Simulation summary

When LiIrAl2(111) surface (No. 225) (sites: 2) is calculated with the study of adsorption in the RPA (on RPBE's orbitals and r2SCAN+rVV10's structures), the RPA adsorption energy of CO is -0.85 eV. We ran r²SCAN on V(B)^{0} in Be3BN3 (No. 194) and found that its change in total cell magnetization due to one vacancy is 1 Bohr magnetons. When HgSc2SnS6(112) surface (No. 141) is calculated with r2SCAN+rVV10, the surface formation energy is 0.50 J/m^2. We ran r2SCAN+rVV10 on GaTeBr(010) surface (No. 58) and found that its surface formation energy is 0.12 J/m^2.